| Compound | Symmetry | System | Functional | Greatest distance moved by any host atom [Å] |
|---|---|---|---|---|
| Fr2ScInCl6 | Fm-3m | Sc_i^{×}, 30-atom cell | DFT-r2SCAN | 0.892 |
| RuRh2 | P-3m1 | N_i^{×}, 27-atom cell | DFT-r2SCAN | 0.132 |
| Cu2MnGeSe4 | I-42m | neutral O interstitial, 32-atom cell | DFT-r2SCAN | 0.579 |
| InCuFe2Se4 | I-42m | In_i^{×}, 32-atom cell | DFT-r2SCAN | 3.121 |
| In5Al2PAs6 | I-4m2 | In_i^{×}, 28-atom cell | DFT-r2SCAN | 1.764 |
| PtSeTe | P-3m1 | Te_i^{×}, 24-atom cell | r²SCAN+D3(BJ) | 1.637 |
| ordered Mg0.5Hg0.5Te | P-4m2 | Li_i^{×}, 32-atom cell | DFT-r2SCAN | 0.135 |
| ScGaO3 | R3 | neutral Ga interstitial, 40-atom cell | DFT-r2SCAN | 1.619 |
| Al7NAs6 | R3 | As_i^{×}, 42-atom cell | DFT-r2SCAN | 1.065 |
| CaYPd6 | P-6m2 | neutral Ca interstitial, 24-atom cell | DFT-r2SCAN | 2.497 |
| ordered Ge0.1875Si0.8125 | Pmm2 | Li_i^{×}, 32-atom cell | DFT-PBEsol | 0.086 |
| Sr3PdGa3 | P-1 | Vac_Ga^{×} (next to 2 Ga), 28-atom cell | DFT-r2SCAN | 0.266 |